Computed values

Calculations on a neutral Al vacancy (site 2 of 2) in LiAgAl2Se4 (I-4) (32-atom cell) with r2SCAN+D4 yield a net spin moment of the cell of 3 μB and a largest spin moment on one atom of 0.323 μB. Calculations on a cobalt atom occupying an aluminum lattice site in chalcopyrite AgAlSe2 (Co doping level: 25%) with r²SCAN (remark: doubtful: the moment doesn't fit the electron count, so bands are partly filled on this k-mesh) yield a net spin moment of the cell of 2.119 μB and a largest spin moment on one atom of 2.222 μB. Calculations on a gallium atom occupying a silicon lattice site (site 2 of 2) in alpha-SrSiO3 (#15) (1 of 6 replaced) with LDA yield a net spin moment of the cell of 0.999 μB and a largest spin moment on one atom of 0.214 μB. With PBEsol, we obtain for a neutral C vacancy in SnSi10C (Pm) (48-atom cell) (remark: doubtful) a net spin moment of the cell of 0.245 μB and a largest spin moment on one atom of 0.025 μB. With r2SCAN+D4, we obtain for a neutral vacancy on the bromine sublattice in vacancy-ordered double perovskite Cs2TeBr6 (#225) (periodic cell with 36 atoms) a net spin moment of the cell of 1 μB and a largest spin moment on one atom of 0.374 μB. Calculations on Cr substituting for Cu (next to 4 Al and 4 Cu) in β1-Cu3Al (Fm-3m) (1 in 24) with PBEsol (remark: doubtful) yield a net spin moment of the cell of 2.707 μB. Calculations on a chlorine atom occupying a selenium lattice site (site 1 of 2) in MgAg2SiSSe3 (#8) (1 of 12 replaced) with TASK yield a net spin moment of the cell of 0.992 μB and a largest spin moment on one atom of 0.312 μB. Calculations on a rhenium atom occupying a tantalum lattice site in M-type GdTaO4 (#15) (Re doping level: 25%) with PBEsol+SOC (remark: doubtful) yield a net spin moment of the cell of 29.72 μB, a largest spin moment on one atom of 6.758 μB and a largest orbital moment on one atom, in size of 0.115 μB. Calculations on a carbon atom occupying a nitrogen lattice site in RaHN (#107) (1 of 8 replaced) with PBEsol (remark: doubtful: the cell isn't fully relaxed) yield a net spin moment of the cell of 1 μB and a largest spin moment on one atom of 0.327 μB. Calculations on a neutral vacancy on the iridium sublattice in Ir2HgO6 (#162) (periodic cell with 27 atoms) with r²SCAN (remark: doubtful: two programs disagree under PBEsol) yield a net spin moment of the cell of 1.724 μB. With r2SCAN+D3(BJ)-ATM, we obtain for a neutral Nb interstitial in NbSeBr3 (P2/c) (40-atom cell) a net spin moment of the cell of 1 μB and a largest spin moment on one atom of 0.976 μB. With TASK, we obtain for a magnesium atom occupying a vanadium lattice site in α-V2O5 (Mg doping level: 12.5%) (remark: doubtful: the cell's symmetry or starting geometry may have kept it from a lower structure) a net spin moment of the cell of 3 μB and a largest spin moment on one atom of 1.684 μB. With r²SCAN, we obtain for Ba3NiO4 (#167) a net spin moment of the cell of 8 μB and a largest spin moment on one atom of 1.373 μB. With r2SCAN+rVV10, we obtain for Mn substituting for Cd in Cd2GeAs4 (Pnma) (1 in 8) a net spin moment of the cell of 5 μB and a largest spin moment on one atom of 4.359 μB. With HSE06+D3(BJ), we obtain for a neutral vacancy on the selenium sublattice (site 1 of 3) in V2Se3 (#12) (periodic cell with 30 atoms) (remark: doubtful) a net spin moment of the cell of 2 μB and a largest spin moment on one atom of 2.054 μB. With r2SCAN+D3(BJ)-ATM, we obtain for an antimony atom occupying a mercury lattice site in Ag2HgSiS4 (#121) (1 of 4 replaced) (remark: doubtful: the moment doesn't fit the electron count, so bands are partly filled on this k-mesh) a net spin moment of the cell of 0.524 μB and a largest spin moment on one atom of 0.192 μB.